DFT results

Crystal	Symmetry	Functional	Effective hole mass parallel to the ab plane [m0]	Hole effective mass along the c axis [m0]
Ba3Fe2WO9	P63mc	r2SCAN+U	4.3	8.3